Calculated properties

At the PBEsol ΔSCF on r2SCAN+rVV10 geometries level, a surface Ta atom (bonded to 5 N, and to N of the adsorbate; 0.3 Å below the adsorbate-free surface's top heavy atom) beside intact adsorbed NO on bare cubic TaN(100), distorted (coverage 0.65 per nm²) (remark: its lab check passed, but had no case like this; the thin slab distorts; the surface is metastable, as it has a lower form; the slab is probably too thin, so it may be 0.4 eV off; a bond of the surface opens) shows a XPS chemical shift of Ta 4f7/2 from the substrate component of 0.01 eV.